Calculated properties

crystal; symmetry; theory; result
Cr2Te3; P-31c; DFT-r2SCAN; "rigidity modulus 29 GPa; tensile modulus 71 GPa"
Ga3CrTe6; P21/m; HSE06+D3; "maximum atomic magnetic moment μ_max 3.25 μB; magnetization 0.12 T"